Computed values

compound  symmetry  case  theory  remark  principal ³¹P hyperfine value (smallest in size) [MHz]  principal ³¹P hyperfine value (middle in size) [MHz]  principal ³¹P hyperfine value (largest in size) [MHz]
indium phosphide  -  defect pair of a vacancy on the In sublattice and a H interstitial, charge -1, spin 1/2, about Cs symmetry, nucleus: P with 4 In at 2.56 to 2.57 Å, 4.05 Å from the atom with the most spin  hybrid DFT (HSE06)  the isotropic part lacks core polarization  14.7  15.4  59.6
gallium phosphide  -  Zr at the Ga position, charge -1, spin 1, about Td symmetry, nucleus: P with 3 Ga at 2.33 to 2.34 Å and 1 Zr at 2.51 Å, 2.51 Å from the atom with the most spin, mean of 4 alike  hybrid DFT (HSE06)  the isotropic part lacks core polarization  -47.2  -47.2  -49.7
zirconium silicate  I4_1/amd  defect pair of P at the Si position and P at the Si position, charge +1, spin 1/2, about Cs symmetry, nucleus: P with 4 O at 1.53 to 1.55 Å, part of the defect, 3.02 Å from the atom with the most spin  hybrid DFT (HSE06)  this charge is never the stable one; the isotropic part lacks core polarization  -0.33  -0.45  2.14
4H-silicon carbide  -  defect pair of P at the Si position and Ti at the Si position, 4H polytype, charge 0, spin 1/2, on the quasi-cubic site of Si and the quasi-cubic site of Si, about C1 symmetry, nucleus: P with 4 C at 1.75 to 1.83 Å, part of the defect, 3.16 Å from the atom with the most spin  hybrid DFT (HSE06)  the isotropic part lacks core polarization  128  129  144